At the DFT-LDA level, Pt₃CuAl₆(112̄0) surface in P3m1, No. 156 (8.4 Å film) shows a work function φ of 4.9 eV.

At the HSE12s level, a neutral Ag interstitial in Ag₂CuAl₉ in P3̄, No. 147 (36-atom cell) shows a near-Fermi-level density of states (DOS, window half-width ≈ 0.4 eV) of 0.293 states/eV per atom.

At the GGA-PBEsol level, C substituting for O (next to 4 La) in La2Zr2O7 in Fd-3m (1 in 28) shows a total spin moment per cell of 2 Bohr magnetons and a maximum atom-resolved spin moment of 1.167 Bohr magnetons.

According to optB88-vdW, Tl₂ZrBr₆(110) surface in C2/m, No. 12 (11.9 Å film) (remark: doubtful: the cells may differ in a second way, such as a distortion that only some of them made, so their differences needn't come from the stated change) has a calculated Eg of 2.6 eV.

According to r2SCAN+D4, a Se dopant on a S site in CuIn₂AsS₂ in I4̄m2, No. 119 (1 in 10) has a substitutional energy of 0.2 eV.

According to r2SCAN+rVV10, Hf₃ZrCo₄Ni₄Zn₄ in P4̄3m, No. 215 has an E_f of -0.3 eV per atom.

At the r2SCAN+SOC level, Zn substituting for Al (site 2 of 2) in Ag3CuAl2 in P3m1 (1 in 8) shows a near-Fermi-level density of states (DOS, window half-width ≈ 0.4 eV) of 0.254 states/eV per atom.

At the GGA-PBEsol level, an As dopant on a S site (next to 4 Cd) in CdZnS₂ in Pmm2, No. 25 (1 in 12) shows a substitutional energy of 2.3 eV.

At the GGA-PBEsol level, Sr₂CuP₂O₈(001) surface in C2/m, No. 12 (18.8 Å film) (remark: not the ground state) shows a γ_surf of 0.4 J/m2.

At the OFR2 level, BaSrCaRuO₆ in F4̄3m, No. 216 (remark: not the ground state) shows an E_f of -2.3 eV per atom.

At the TASK level, ScInS₂(112̄0) surface in R3̄m, No. 166 (5.5 Å film) shows an ionisation energy of 4.3 eV.

According to r²SCAN, Co₃Cu₂NiAl₆ in Pm, No. 6 has an E_f of -0.5 eV per atom.

At the GGA-PBEsol level, a Ga dopant on a S site (site 2 of 3) in pentavanadium octasulfide in C2/m, No. 12 (12.5% Ga) shows a cell parameter a of 11.15 Å, a lattice parameter b of 6.365 Å, a lattice parameter c of 7.932 Å and a change in average atomic volume of -0.812 %.

At the vdW-DF3-opt2 level, La₅RuTe₄(001) surface in I4/m, No. 87 (12.8 Å film) shows a near-Fermi-level density of states (DOS, window half-width ≈ 0.2 eV) of 0.711 states/eV per atom.

At the r²SCAN level, the (11-20) surface of CdCN2 in R-3m (5.3 Å film) shows an electron affinity χ of 2.6 eV.

At the TASK level, Ir2Rh in I41/amd shows a near-Fermi-level density of states (DOS, window half-width ≈ 0.4 eV) of 1.006 states/eV per atom.